First-principles data

Within DFT-HSE06, Pd3Cu (I4/mmm) (remark: without LO-TO splitting) is found to have a highest phonon wavenumber at q = 0 (without LO–TO splitting) of 220 cm^-1.
Within PET-MAD-S 1.6+D3(BJ) (machine-learned potential), ScAt3 (Cmcm) (remark: doubtful: it relaxed to a cell whose proportions differ from the given one's by over 8%; without LO-TO splitting) is found to have a highest phonon wavenumber at q = 0 (without LO–TO splitting) of 231 cm^-1.